According to DFT-r2SCAN, FeCo$_5$ (space group C2/m) has a states at the Fermi level of 0.75 per eV per atom.
According to DFT-r2SCAN, Ba4AgAu3 (space group Pmm2) has a states at the Fermi level of 0.74 per eV per atom.
At the DFT-r2SCAN level, Pt$_2$GaCrO$_8$ (space group Cmmm) shows a states at the Fermi level of 0.30 per eV per atom.
According to DFT-r2SCAN, Ni$_3$S$_8$ (space group R-3) has a states at the Fermi level of 0.32 per eV per atom.
According to DFT-r2SCAN, Ta$_5$Mo$_4$Zn (space group P4/mmm) has a states at the Fermi level of 0.61 per eV per atom.
At the DFT-r2SCAN level, Fe2NiAu (space group P4/mmm) shows a states at the Fermi level of 0.43 per eV per atom.
At the DFT-r2SCAN level, Sc4C2BiS (space group P-6m2) shows a states at the Fermi level of 0.21 per eV per atom.
At the DFT-r2SCAN level, YVGe3 (space group P63/mmc) shows a states at the Fermi level of 0.16 per eV per atom.